- silicon disulfide in #33: r²SCAN average Bader volume of Si 5.9 Å3, average Bader volume of S 30.3 Å3
- Pd₂LaRbH₆ in #15: r²SCAN valence-band separation Ev1 − Ev2 0.19 eV
- Tl3Er2SbS6 in C2/m: r²SCAN+rVV10 number of electrons in occupied 6s states per Tl atom 1.9, barycentre of the filled part of the Tl 6s band referenced to the valence band edge Ev -4.62 eV, number of electrons in occupied 6p states per Tl atom 0.9, number of electrons in occupied 5d states per Er atom 1.8, number of electrons in occupied 5s states per Sb atom 1.9, barycentre of the filled part of the Sb 5s band referenced to the valence band edge Ev -7.93 eV
- ScBiS₂ in #166: HSE06 calculated fundamental gap including spin–orbit effects 0.00 eV